[DFT (r2SCAN)] SrRhGe3 in I4mm, No. 107: volume = 20.1 A^3/atom